First-principles data

HSE06 run on La in place of Ti at the interface of TiSi(010) on Si(110), 1.59×10¹⁴ per cm² (remark: a lone dopant may differ; an idealized interface; the same calculation in r2SCAN failed its lab check) finished: electron Schottky barrier height = 0.24 eV, Schottky barrier height for holes = 0.91 eV
r2SCAN with HSE06 band edges run on film of Pd₂As on ZnO(0001) (remark: this method failed its lab check) finished: n-type SBH = -0.05 eV, p-type SBH = 2.55 eV
r2SCAN with hybrid band edges run on a-P₀.₈Al₀.₂O₂.₃/GaN (remark: a learned potential made the glass; this method failed a lab check: barrier for electrons) finished: conduction band offset (CBO, barrier for electrons) = 5.115 eV
r2SCAN with HSE06 band edges run on Cd on SiGe(001) (remark: this method failed a lab check: a barrier's change between two contacts on one III–V crystal; this method failed a lab check: a barrier's change between two nitrides or other such compounds on Si or Ge) finished: n-type SBH = 0.93 eV, p-type SBH = 0.11 eV
r2SCAN+rVV10 with HSE06 band edges run on orthorhombic Sb₂S₃(100) contacted by cubic ZrIr₃(110) (remark: this method failed a lab check: a barrier's change between two metals on one substrate) finished: n-type SBH = 0.72 eV, p-type SBH = 1.07 eV
r2SCAN+rVV10 with HSE06 band edges run on monoclinic ZrO₂(110) contacted by cubic La(111) (remark: this method failed a lab check: a barrier's change between two metals on one substrate) finished: n-type SBH = 0.52 eV, p-type SBH = 4.68 eV
r2SCAN with HSE06 band edges run on film of ReSi on InAs(110) (remark: this method failed its lab check) finished: n-type SBH = -0.59 eV, p-type SBH = 0.84 eV
r2SCAN+rVV10 with HSE06 band edges run on Ir(111) in contact with ZnO(101̄0) finished: n-type SBH = 0.56 eV [experimental value: Ir on ZnO: Schottky barrier for electrons = 0.69 eV ((000-1) face, high-defect crystal, remote oxygen plasma, air-exposed, ideality factor 1.58, I-V)]
r2SCAN with HSE06 band edges run on LaCu2 on SiGe(110) (remark: this method failed its lab check) finished: n-type SBH = 0.66 eV, p-type SBH = 0.37 eV
r2SCAN with HSE06 band edges run on PdSi on Ge(110) finished: n-type SBH = 0.71 eV, p-type SBH = -0.06 eV
r2SCAN+rVV10 with HSE06 band edges run on monolayer PdS2 on PdBi2 (remark: this method failed a lab check: a barrier's change between two contacts, against spectra) finished: n-type SBH = 0.415 eV, p-type SBH = 1.822 eV
r2SCAN with HSE06 band edges run on film of Al on SiGe(001) finished: n-type SBH = 0.73 eV, p-type SBH = 0.31 eV
r2SCAN with HSE06 band edges run on film of Na on AlGaAs₂(110) (remark: this method failed a lab check: a barrier's change between two contacts on one III–V crystal; this method failed a lab check: a barrier's change between two nitrides or other such compounds on Si or Ge) finished: n-type SBH = 0.61 eV, p-type SBH = 1.13 eV
r2SCAN with HSE06 band edges run on film of HfSi₂ on Si(001), with Ir segregation (remark: this method failed its lab check) finished: n-type SBH = 0.32 eV, p-type SBH = 0.79 eV
r2SCAN+rVV10 with HSE06 band edges run on Pd(001) on YTaO4(010) (M′-fergusonite structure) finished: n-type SBH = 1.69 eV
r2SCAN with HSE06 band edges run on film of CoAl on O-terminated diamond(110) (remark: this method failed its lab check) finished: n-type SBH = 2.90 eV, p-type SBH = 2.39 eV
r2SCAN+rVV10 with HSE06 band edges run on rhombohedral Al₂O₃(011̄2) contacted by orthorhombic CoB(001) (remark: this method failed a lab check: a barrier's change between two metals on one substrate) finished: n-type SBH = 3.90 eV, p-type SBH = 4.30 eV
r2SCAN with HSE06 band edges run on film of NbPt₂ on ZnO(0001) (remark: this method failed its lab check) finished: n-type SBH = -0.80 eV, p-type SBH = 3.30 eV
r2SCAN with hybrid band edges run on a-Lu₀.₇Si₀.₃O₁.₆₅/GaN (remark: a learned potential made the glass; this method failed a lab check: barrier for electrons) finished: conduction band offset (CBO, barrier for electrons) = 2.347 eV
r²SCAN run on TiSi(101) film on Si(001) substrate, Pd on the Ti site at the interface, 1.69 × 10¹⁴ atoms per square centimeter (remark: another sort of site lies lower; a lone dopant may differ; an idealized interface; this method failed its lab check) finished: electron Schottky barrier height = 0.44 eV, Schottky barrier height for holes = 0.34 eV
r2SCAN+rVV10 with HSE06 band edges run on rock-salt MgO(100) contacted by L10 MnPt(001) (remark: this method failed a lab check: a barrier's change between two metals on one substrate) finished: n-type SBH = 1.51 eV, p-type SBH = 5.19 eV
r2SCAN with HSE06 band edges run on Ca on InGaAs2(001) (remark: this method failed a lab check: a barrier's change between two contacts on one III–V crystal; this method failed a lab check: a barrier's change between two nitrides or other such compounds on Si or Ge) finished: n-type SBH = -0.42 eV, p-type SBH = 0.94 eV
r2SCAN+rVV10 with HSE06 band edges run on CaFe2O4-type SrY₂O₄(001) contacted by fluorite-type PrH₂(111) (remark: this method failed a lab check: a barrier's change between two metals on one substrate; 4f levels left out) finished: n-type SBH = 0.68 eV, p-type SBH = 4.62 eV
r2SCAN with HSE06 band edges run on film of NiSi₂ on BP(110) (remark: this method failed a lab check: a barrier's change between two contacts on one III–V crystal; this method failed a lab check: a barrier's change between two nitrides or other such compounds on Si or Ge) finished: n-type SBH = 1.07 eV, p-type SBH = 0.87 eV
r2SCAN+rVV10 with HSE06 band edges run on C2/m TiO(20-1) on F-43m InAs(110) (remark: this method failed a lab check: a barrier's change between two metals on one substrate) finished: n-type SBH = -0.14 eV, p-type SBH = 0.43 eV
r2SCAN+rVV10 with HSE06 band edges run on TiN(001) on Sc2Si2O7(111) (thortveitite structure) finished: n-type SBH = 1.15 eV
r2SCAN+rVV10 with HSE06 band edges run on Ni(001) in contact with zinc blende-structured BN(110) finished: n-type SBH = 3.10 eV
r2SCAN+rVV10 with HSE06 band edges run on I4/mmm TiAl3(001) on Cmc21 K2Se3(010) (remark: this method failed a lab check: a barrier's change between two metals on one substrate) finished: n-type SBH = 0.18 eV, p-type SBH = 1.30 eV
r2SCAN+rVV10 with HSE06 band edges run on cubic ZnSe(110) contacted by orthorhombic IrSi(010) (remark: this method failed a lab check: a barrier's change between two metals on one substrate) finished: n-type SBH = 0.87 eV, p-type SBH = 1.47 eV
r2SCAN+rVV10 with HSE06 band edges run on rhombohedral RbTbS₂(101̄1) contacted by tetragonal Hf₃Si₂(111) (remark: this method failed a lab check: a barrier's change between two metals on one substrate; 4f levels left out) finished: n-type SBH = 0.22 eV, p-type SBH = 2.90 eV
r²SCAN run on La in place of Ti at the interface of C49-TiSi2(010) on Si(001), 1.69×10¹⁴ per cm² (remark: a lone dopant may differ; an idealized interface; this method failed its lab check) finished: electron Schottky barrier height = 0.36 eV, Schottky barrier height for holes = 0.42 eV
r2SCAN with hybrid band edges run on amorphous B0.9La0.1O1.5 on GaN (remark: a learned potential made the glass; this method failed a lab check: barrier for electrons) finished: conduction band offset (CBO, barrier for electrons) = 3.931 eV